Crystal	Symmetry	Case	Theory	Average nearest-neighbor distance [Å]	Vertical distance between the film's topmost and bottommost nuclei [Å]	Shortest interatomic distance d_min [Å]
β2-Na2ThF6(10-10) surface	-	slab thickness = 15.6 Å	HSE06	2.274	14.00	2.200
rhombohedral IrRh2Pt(10-10) surface	R-3m, #166	slab thickness = 7.8 Å	r2SCAN	2.630	6.927	2.584